Computed values

Compound; Space group; Theory; Drude plasma frequency [eV]
Mg2InGa4; I4/mmm; r2SCAN, from the optical spectrum; 4.80